## 4H-SiC [P63mc], interstitial N, in the lowest form on its migration path
DFT (r2SCAN) results
remark: a rival form or path lies close; not checked against measurements
lowest principal elastic dipole moment at charge -1 and EF = Ev (positive sign: defect expands the lattice): 5.8 eV
elastic dipole P_mid (intermediate eigenvalue, positive for outward expansion of the crystal), charge -1, EF = VBM: 6.6 eV
maximum principal elastic dipole, charge -1, EF − E_VBM = 0 (positive for expansion): 33.5 eV

## gallium monoarsenide (GaAs), Cl_i, in the lowest form on its migration path
hybrid DFT (HSE06) results
remark: a rival form or path lies close; the same calculation in r2SCAN missed its lab check
lowest principal elastic dipole moment at charge +1 and EF = Ev (positive sign: defect expands the lattice): 6.6 eV
elastic dipole P_mid (intermediate eigenvalue, positive for outward expansion of the crystal), charge +1, EF = VBM: 6.7 eV
maximum principal elastic dipole, charge +1, EF − E_VBM = 0 (positive for expansion): 22.7 eV

## α-Al2O3 [R-3c], C on O's site, in its lowest form at each charge
hybrid DFT (HSE06) results
remark: the supercell may bias an open shell's anisotropy; not checked against measurements
lowest principal elastic dipole moment at charge 0 (positive sign: defect expands the lattice): 4.3 eV
intermediate eigenvalue of the elastic dipole tensor in charge state 0 (positive for lattice expansion): 4.7 eV
maximum eigenvalue of the elastic dipole tensor Pij for q = 0 (positive = expansive): 16.7 eV

## wurtzite GaN [P63mc], Ru on Ga's site, in its lowest form at each charge
DFT (r2SCAN) results
remark: not checked against measurements
lowest principal elastic dipole moment at charge +1 and EF = Ev (positive sign: defect expands the lattice): 1.0 eV
elastic dipole P_mid (intermediate eigenvalue, positive for outward expansion of the crystal), charge +1, EF = VBM: 5.3 eV
maximum principal elastic dipole, charge +1, EF − E_VBM = 0 (positive for expansion): 5.3 eV

## beta-Si3N4 [P63/m], Sb on Si's site, in its lowest form at each charge
hybrid DFT (HSE06) results
remark: not checked against measurements
lowest principal elastic dipole moment at charge -1 and EF = Ev (positive sign: defect expands the lattice): 6.1 eV
elastic dipole P_mid (intermediate eigenvalue, positive for outward expansion of the crystal), charge -1, EF = VBM: 7.1 eV
maximum principal elastic dipole, charge -1, EF − E_VBM = 0 (positive for expansion): 28.4 eV

## indium gallium zinc oxide (InGaZnO4) [P2/m, no. 10], F_O-F_i complex, with its cations ordered, in its lowest form at each charge
DD-r²SCAN results
remark: the supercell may bias an open shell's anisotropy; not checked against measurements
lowest principal elastic dipole moment at charge +1 and EF = Ev (positive sign: defect expands the lattice): 12.4 eV
elastic dipole P_mid (intermediate eigenvalue, positive for outward expansion of the crystal), charge +1, EF = VBM: 14.6 eV
maximum principal elastic dipole, charge +1, EF − E_VBM = 0 (positive for expansion): 17.8 eV

## aluminium nitride (AlN), Hf_Al-O_N complex, in its lowest form at each charge
hybrid DFT (HSE06) results
remark: not checked against measurements
lowest principal elastic dipole moment at charge -1 and EF = Ev (positive sign: defect expands the lattice): 9.5 eV
elastic dipole P_mid (intermediate eigenvalue, positive for outward expansion of the crystal), charge -1, EF = VBM: 21.7 eV
maximum principal elastic dipole, charge -1, EF − E_VBM = 0 (positive for expansion): 21.7 eV

## o-hafnium dioxide [Pca21, no. 29], C_O-v_O complex, in its lowest form at each charge
hybrid DFT (HSE06) results
remark: not checked against measurements
lowest principal elastic dipole moment at charge -2 and EF = Ev (positive sign: defect expands the lattice): 4.4 eV
elastic dipole P_mid (intermediate eigenvalue, positive for outward expansion of the crystal), charge -2, EF = VBM: 7.4 eV
maximum principal elastic dipole, charge -2, EF − E_VBM = 0 (positive for expansion): 13.6 eV

## β-Ga2O3 [C2/m], interstitial Mn, in the lowest form on its migration path
DFT (PBEsol) results
remark: a rival form or path lies close; the supercell may bias an open shell's anisotropy; not checked against measurements
lowest principal elastic dipole moment at charge +2 and EF = Ev (positive sign: defect expands the lattice): 10.4 eV
elastic dipole P_mid (intermediate eigenvalue, positive for outward expansion of the crystal), charge +2, EF = VBM: 17.9 eV
maximum principal elastic dipole, charge +2, EF − E_VBM = 0 (positive for expansion): 24.4 eV

## B20 CoSi [P213], Li on Co's site
DFT (PBEsol) results
remark: not checked against measurements
lowest principal value of the force dipole tensor (positive when it dilates the crystal): 2.0 eV
median of the three elastic dipole tensor eigenvalues (positive when the crystal tends to expand): 2.0 eV
highest principal component of the elastic dipole tensor, P_max (positive for expansion of the host): 4.7 eV

## α-elemental tantalum, W_Ta-v_Ta complex, in the lowest form on its migration path
RPBE results
remark: the same calculation in PBEsol missed its lab check
lowest principal value of the force dipole tensor (positive when it dilates the crystal): -13.0 eV
median of the three elastic dipole tensor eigenvalues (positive when the crystal tends to expand): -12.2 eV
highest principal component of the elastic dipole tensor, P_max (positive for expansion of the host): -12.2 eV

## CuAu-I ordered GaInAs2, Ga_As, an ordered alloy, in its lowest form at each charge
DFT (r2SCAN) results
remark: not checked against measurements
lowest principal elastic dipole moment at charge 0 (positive sign: defect expands the lattice): -9.5 eV
intermediate eigenvalue of the elastic dipole tensor in charge state 0 (positive for lattice expansion): 4.9 eV
maximum eigenvalue of the elastic dipole tensor Pij for q = 0 (positive = expansive): 6.3 eV

## gallium monophosphide (GaP), H_i, in its lowest form at each charge
DD-r²SCAN results
remark: not checked against measurements
lowest principal elastic dipole moment at charge -1 and EF = Ev (positive sign: defect expands the lattice): 0.0 eV
elastic dipole P_mid (intermediate eigenvalue, positive for outward expansion of the crystal), charge -1, EF = VBM: 2.1 eV
maximum principal elastic dipole, charge -1, EF − E_VBM = 0 (positive for expansion): 2.1 eV

## magnesium monoxide (MgO), Tc_Mg, in its lowest form at each charge
DD-r²SCAN results
remark: the supercell may bias an open shell's anisotropy; not checked against measurements
lowest principal elastic dipole moment at charge +1 and EF = Ev (positive sign: defect expands the lattice): 2.4 eV
elastic dipole P_mid (intermediate eigenvalue, positive for outward expansion of the crystal), charge +1, EF = VBM: 4.2 eV
maximum principal elastic dipole, charge +1, EF − E_VBM = 0 (positive for expansion): 4.2 eV

## elemental silicon (Si), Sn_Si-N_i complex, in its lowest form at each charge
hybrid DFT (HSE06) results
lowest principal elastic dipole moment at charge +1 and EF = Ev (positive sign: defect expands the lattice): -2.7 eV
elastic dipole P_mid (intermediate eigenvalue, positive for outward expansion of the crystal), charge +1, EF = VBM: 13.2 eV
maximum principal elastic dipole, charge +1, EF − E_VBM = 0 (positive for expansion): 20.9 eV

## zinc-blende SiGe, P_Ge-F_i complex, an ordered alloy, in its lowest form at each charge
hybrid DFT (HSE06) results
remark: not checked against measurements
lowest principal elastic dipole moment at charge 0 (positive sign: defect expands the lattice): 1.1 eV
intermediate eigenvalue of the elastic dipole tensor in charge state 0 (positive for lattice expansion): 1.1 eV
maximum eigenvalue of the elastic dipole tensor Pij for q = 0 (positive = expansive): 1.4 eV

## indium monophosphide (InP), v_P, in its lowest form at each charge
DD-r²SCAN results
lowest principal elastic dipole moment at charge -1 and EF = Ev (positive sign: defect expands the lattice): -15.0 eV
elastic dipole P_mid (intermediate eigenvalue, positive for outward expansion of the crystal), charge -1, EF = VBM: -15.0 eV
maximum principal elastic dipole, charge -1, EF − E_VBM = 0 (positive for expansion): -3.2 eV

## bixbyite indium sesquioxide [Ia-3, no. 206], Sc_In, in its lowest form at each charge
hybrid DFT (HSE06) results
remark: not checked against measurements
lowest principal elastic dipole moment at charge 0 (positive sign: defect expands the lattice): -3.1 eV
intermediate eigenvalue of the elastic dipole tensor in charge state 0 (positive for lattice expansion): -2.9 eV
maximum eigenvalue of the elastic dipole tensor Pij for q = 0 (positive = expansive): -2.8 eV

## hexagonal La2O3 [P-3m1], N on O's site next to a vacancy of O, in its lowest form at each charge
hybrid DFT (HSE06) results
remark: not checked against measurements
lowest principal elastic dipole moment at charge +1 and EF = Ev (positive sign: defect expands the lattice): 0.7 eV
elastic dipole P_mid (intermediate eigenvalue, positive for outward expansion of the crystal), charge +1, EF = VBM: 2.3 eV
maximum principal elastic dipole, charge +1, EF − E_VBM = 0 (positive for expansion): 3.9 eV

## α-quartz silicon(IV) oxide [P3221, no. 154], Zn_Si, in its lowest form at each charge
DFT (r2SCAN) results
remark: the supercell may bias an open shell's anisotropy; not checked against measurements
lowest principal elastic dipole moment at charge -1 and EF = Ev (positive sign: defect expands the lattice): 0.9 eV
elastic dipole P_mid (intermediate eigenvalue, positive for outward expansion of the crystal), charge -1, EF = VBM: 1.3 eV
maximum principal elastic dipole, charge -1, EF − E_VBM = 0 (positive for expansion): 6.0 eV

## elemental ruthenium (Ru), Si_Ru-v_Ru complex, in the lowest form on its migration path
RPBE results
remark: a rival form or path lies close; the same calculation in PBEsol missed its lab check
lowest principal value of the force dipole tensor (positive when it dilates the crystal): -11.5 eV
median of the three elastic dipole tensor eigenvalues (positive when the crystal tends to expand): -9.6 eV
highest principal component of the elastic dipole tensor, P_max (positive for expansion of the host): -6.4 eV

## theta-TaN [P-6m2], Mn on Ta's site next to a vacancy of Ta, in the lowest form on its migration path
DFT (PBEsol) results
remark: not checked against measurements
lowest principal value of the force dipole tensor (positive when it dilates the crystal): -30.4 eV
median of the three elastic dipole tensor eigenvalues (positive when the crystal tends to expand): -7.5 eV
highest principal component of the elastic dipole tensor, P_max (positive for expansion of the host): -5.4 eV

## C54 TiSi2 [Fddd], C on Si's site
DFT (PBEsol) results
remark: not checked against measurements
lowest principal value of the force dipole tensor (positive when it dilates the crystal): -11.3 eV
median of the three elastic dipole tensor eigenvalues (positive when the crystal tends to expand): -6.5 eV
highest principal component of the elastic dipole tensor, P_max (positive for expansion of the host): -3.5 eV

## argutite (germanium oxide), As_Ge, in its lowest form at each charge
DFT (r2SCAN) results
remark: not checked against measurements
lowest principal elastic dipole moment at charge +1 and EF = Ev (positive sign: defect expands the lattice): -4.0 eV
elastic dipole P_mid (intermediate eigenvalue, positive for outward expansion of the crystal), charge +1, EF = VBM: -2.1 eV
maximum principal elastic dipole, charge +1, EF − E_VBM = 0 (positive for expansion): 2.6 eV

## diamond (carbon), C_i, in its lowest form at each charge
DFT (r2SCAN) results
remark: the spin is unsure
lowest principal elastic dipole moment at charge 0 (positive sign: defect expands the lattice): 15.9 eV
intermediate eigenvalue of the elastic dipole tensor in charge state 0 (positive for lattice expansion): 15.9 eV
maximum eigenvalue of the elastic dipole tensor Pij for q = 0 (positive = expansive): 59.7 eV